We ran HSE06 on Sc4Cu4O4SSe3 in P4mm and found that its calculated energy band gap is 2.4 eV.

We ran GFN1-xTB (tight binding) on AlInPAs in R3m, no. 160 (+1% biaxial strain in (0001), no Poisson relaxation) and found that its total energy per atom referenced to zero strain is 2.225 meV per atom and its average in-plane normal stress (+ tensile, − compressive) is 1.469 GPa.

We ran PET-OMAD-S (machine-learned potential) on NiAlGe in F-43m (at 4 GPa) (remark: without LO-TO splitting) and found that its top zone-centre optical mode is 312 cm-1.

We ran LDA on HfSe5 in Cmcm (remark: doubtful: it includes the strain energy of another functional's geometry) and found that its formation energy is -0.7 eV/atom.

When Li3NaCl2I2 in C2, no. 5 is calculated with PBEsol, the S-wave velocity of the polycrystalline material is 1.202 km/s and the θ_D from the mean sound velocity is 134.1 K.

When CsK4H5 in C2/m is calculated with r²SCAN+D3(BJ) (remark: doubtful: it includes the strain energy of another functional's geometry), the formation energy is -0.3 eV/atom.

We ran LDA on VMoTa2S8 in Pmm2, no. 25 (remark: doubtful: it includes the strain energy of another functional's geometry) and found that its formation energy is -1.1 eV/atom.

We ran PBEsol on Mo2N in Pnnm, no. 58 and found that its intrinsic resistivity at 300 K is 28 micro-ohm cm.

We ran OFR2 on TiIr7 in Fm-3m and found that its DOS within ~0.2 eV of E_F is 0.613 states/eV per atom.

We ran r2SCAN on SnTiO3 in P21/m and found that its S-wave velocity of the polycrystalline material is 2.462 km/s and its θ_D from the mean sound velocity is 333.0 K.

When BeAu2GeO4 in I-4 is calculated with HSE06, the cell volume per atom is 12 A^3/atom.

We ran MACE-MPA-0 (machine-learned potential) on CrInO2 in R-3m, no. 166 (+0.5% (11-20) biaxial strain) and found that its cell volume per atom is 14 A^3/atom.